According to transition-state theory with Eckart tunneling on ωB97M-V//ωB97X-D3(BJ), the reaction of NiCl2 with Si2Cl6 to form Ni(SiCl3)Cl and SiCl4 in the gas phase (remark: not checked against measurements; needs a change of spin, so may be far slower) has a log10 of the reaction probability per collision (100 °C, triplet path, high-pressure limit) of -15.4, a log10 of the reaction probability per collision (200 °C, triplet path, high-pressure limit) of -13.1, a log10 of the reaction probability per collision (300 °C, triplet path, high-pressure limit) of -11.6 and a log10 of the reaction probability per collision (400 °C, triplet path, high-pressure limit) of -10.5.